gaseous H2O2, name: hydrogen peroxide; binary-encounter-Bethe (BEB) theory on Hartree-Fock orbitals with an ωB97M-V threshold; peak total electron-impact ionization cross section: 3.80 Å²
amorphous 2:1:1 indium-gallium-zinc oxide, O atom (bonded to 2 In, 1 Ga and 1 Zn at 1.99 to 2.15 Å), quenched, defect-free, sample ID 1; r²SCAN (remark: such values missed their lab check; a learned potential made the glass); quadrupole coupling C_Q of ¹⁷O: 0.53 MHz; field-gradient asymmetry η: 0.87
B_Si at the CoSi2(111)/3C-SiC(111) coincidence interface with Si termination on both sides, 1 solute per 1.10 nm², 9:13 surface unit cell match, twist angle 13.9°, SiC strain 1.5% and 1.5%; r²SCAN (remark: not checked against measurements; an idealized interface, with no sites tried inside the SiC); free-surface segregation energy from a substitutional site in bulk CoSi2 (negative if bound) (solute on the CoSi2 fracture surface): -0.78 eV
surface reaction Ru(CH3C(CH2)CC(CH2)CH3)_ads → Ru_ads + CH3C(CH2)CC(CH2)CH3_ads on Ru(10-11); optB88-vdW//rev-vdW-DF2 (remark: this method puts whole depositions too far uphill); reaction energy (each species adsorbed separately): -0.34 eV
gaseous Mo(NtBu)F2, name: (tert-butylimido)difluoromolybdenum; B2GP-PLYP-D3(BJ)//ωB97X-D3(BJ) (remark: not checked against measurements); vertical electron affinity: 1.22 eV; adiabatic electron affinity: 1.30 eV
interstitial hydrogen in amorphous indium gallium oxide (In:Ga = 3:1), electron chemical potential at the CBM, ½H2 as the reservoir; HSE06 (relaxed in HSE06) (remark: a learned potential made the glass; not checked against measurements; some of its traps are shallow in r2SCAN, and may ionise in a larger cell); standard deviation over sites of the formation energy (charge -1): 0.48 eV; standard deviation over sites of the formation energy (charge -1, counting only the hydride at -1): 0.34 eV
substitutional F at the O site in a-InGaZnO with In:Ga:Zn = 4:2:3, parent site O, CN = 3: Ga (1.80 Å), Zn (1.89 Å), In (2.14 Å); DD-PBE0 (remark: a learned potential made the glass; not checked against measurements; one site in one model); reaction energy of filling the O vacancy (negative if favourable) (from ½F2, charge 0 when empty and +1 when filled, Fermi level at the conduction band minimum): -3.77 eV; reaction energy of filling the O vacancy (negative if favourable) (from ½F2, charge +2 when empty and +1 when filled, Fermi level at the conduction band minimum): -4.62 eV
bilayer of a-Al2O3 on top of a-In3GaZn2O8, In atom (bonded to 5 O at 2.05 to 2.40 Å; 3.2 Å from the defect's centre; 5.5 Å into the amorphous In3GaZn2O8 from the interface) at an O vacancy (charge +2; 2.8 Å into the amorphous In3GaZn2O8 from the interface) in a stack; PBEsol ΔSCF on HSE06 geometries (remark: atoms' shifts narrowly missed their lab check; one small model of the interface; includes a wider rearrangement of the stack; atoms move off their sites); core-level In 3d binding-energy shift (relative to the same atom without the defect): 0.32 eV; initial-state part of the In 3d shift (relative to the same atom without the defect): 0.35 eV; final-state (screening) part of the In 3d shift (relative to the same atom without the defect): -0.03 eV
β-Ga2O3, Fe replacing Ga, charge 0, spin 5/2, on the Ga site with 6 O at a mean 2.00 Å, about Cs symmetry, nucleus: Ga with 6 O at 1.94 to 2.07 Å, 3.05 Å from the atom with the most spin, mean of 2 alike; DD-PBE0 on HSE06 geometries; quadrupole coupling eQVzz/h of ⁶⁹Ga: 9.43 MHz; net spin on the atom (in its Voronoi cell): 0.003 electrons
amorphous 5:1:3 indium-gallium-zinc oxide, O atom (bonded to 2 In and 1 Ga at 1.85 to 2.12 Å), quenched, defect-free, sample ID 4; r²SCAN with semicore states (remark: such values missed their lab check; a learned potential made the glass); quadrupole coupling C_Q of ¹⁷O: 5.99 MHz
SnFCl + F channel of gas-phase SnF2Cl dissociation; r²SCAN-D4//ωB97X-D3(BJ) (remark: not checked against measurements); bond dissociation energy at 0 K: 2.94 eV
the reaction SiHBr* → SiBr* + H* on Si-terminated Mo3Si(110); harmonic transition-state theory on r²SCAN+rVV10//rev-vdW-DF2 (remark: the same calculation in rev-vdW-DF2 missed its lab check on barriers); log10 of the forward rate constant in s⁻¹ (200 °C): 11.1; log10 of the forward rate constant in s⁻¹ (300 °C): 11.5; log10 of the forward rate constant in s⁻¹ (400 °C): 11.8
monoclinic HfO2, Os replacing Hf, M_tot = 2 μ_B at q = 0, M_tot = 1 μ_B at q = -1; r²SCAN (remark: the host also self-traps holes; such energies were too low in their lab check); vertical emission energy if radiative (hole capture at charge -1): 2.08 eV; vertical photoionization energy (hole release from charge 0): 3.64 eV
otherwise H-covered Ge(001)-2×1, band of the Ge-Si stretch of SiH3 bonded to Ge (2 modes per cell) at the reacting site after the step Si2H6(g) → SiH3* + SiH3* (at the two atoms of one dimer (bare Ge and bare Ge)), 2.6 nm² cell; rev-vdW-DF2 (remark: the product may have lower forms); mean length of the stretching bonds: 2.396 Å
gaseous TiHCl, name: chlorohydridotitanium; binary-encounter-Bethe (BEB) theory on Hartree-Fock orbitals with an ωB97M-V threshold (remark: not checked against measurements; Hartree-Fock's electronic state may differ from DFT's); electron-impact ionization rate coefficient (Maxwellian electrons, kT = 2 eV): 3.3e-16 m³/s; electron-impact ionization rate coefficient (Maxwellian electrons, kT = 3 eV): 2.3e-15 m³/s; electron-impact ionization rate coefficient (Maxwellian electrons, kT = 5 eV): 1.4e-14 m³/s; electron-impact ionization rate coefficient (Maxwellian electrons, kT = 10 eV): 6.2e-14 m³/s
α-MoSi2 (I4/mmm, no. 139), Sb replacing Si; GGA-PBEsol (remark: not checked against measurements); relaxation volume: 9.2 Å³; slope of the formation energy with tensile biaxial strain in the (001) plane: -220 meV/%; slope of the formation energy with tensile strain under uniaxial stress along [100]: -81 meV/%
diamond cubic Si (Fd-3m), vanadium (V, which isn't a vacancy) on Si's site, charge -1, spin 1, about Td symmetry, nucleus: Si with 4 Si at 2.34 to 2.36 Å, 3.88 Å from the atom with the most spin, mean of 12 alike; r²SCAN on HSE06 geometries (remark: the isotropic part lacks core polarization); isotropic ²⁹Si hyperfine coupling a: -14.0 MHz; axial ²⁹Si hyperfine coupling b (A∥ = a + 2b): -0.46 MHz
o-ZrO2 (Pca2₁, polar) with 3.12% of O sites vacant and uncompensated, (001) thin film biaxially strained by +2%, Zr32O62 simulation cell; r²SCAN+rVV10; mean Born effective charge of Zr: 5.28 e; mean Born effective charge of O: -2.73 e
interstitial hydrogen in amorphous gallium zinc oxide (Ga:Zn = 5:1), mean of the samples; HISS (remark: a learned potential made the glass; the activation energy is too high, to judge by measurements); long-range migration barrier from the deepest site (charge +1): 1.54 eV
BaTiO3 in its perovskite form, (001) film at +3% biaxial strain, space group Amm2, pseudocubic axes a ≤ b, single domain at 0 K and fixed strain; GGA-PBEsol (remark: the same calculation in r2SCAN+rVV10 missed its lab check; the cell is polar, so this may be a frozen ferroelectric's response); lowest principal static permittivity: 19.8; middle principal static permittivity: 33.1; highest principal static permittivity: 76.1
wurtzite GaN with Mg on 12.5% of the cation sites and Hf on 12.5% of the cation sites, stress-free, one quasi-random Ga36Mg6Hf6N48 cell; HSE (remark: the same calculation in r2SCAN+rVV10 missed its lab check); optical permittivity perpendicular to c: 5.20; optical permittivity along c: 5.41
amorphous In-Ga-Zn oxide (In:Ga:Zn = 2:1:2), Ga atom (bonded to 5 O at 1.91 to 1.99 Å), defect-free, quenched sample 1; LAK on r²SCAN geometries (remark: such values missed their lab check; a learned potential made the glass); quadrupole coupling C_Q of ⁷¹Ga: 10.2 MHz
the aqueous equilibrium [Mg(NH3)(H2O)5]²⁺ ⇌ [Mg(NH3)(OH)(H2O)4]⁺ + H⁺; r²SCAN-D4/SMD//B3LYP-D4 with 12 explicit outer waters (remark: the same calculation in ωB97M-V/SMD missed its lab check; the method's mean absolute error on like measurements is 2.6 log units); pKa at 25 °C: 5.8
surface reaction Rh(CH2CHCH2)2(CH2CHCH)_ads → Rh(CH2CHCH2)2_ads + CH2CHCH_ads over Rh(111); harmonic transition-state theory on RPBE//rev-vdW-DF2 (remark: the saddle has no imaginary mode on a rigid slab); log10 of the forward rate constant in s⁻¹ (200 °C): 11.8; log10 of the forward rate constant in s⁻¹ (300 °C): 12.0; log10 of the forward rate constant in s⁻¹ (400 °C): 12.2; log10 of the backward rate constant in s⁻¹ (300 °C, per site at unit coverages): 8.4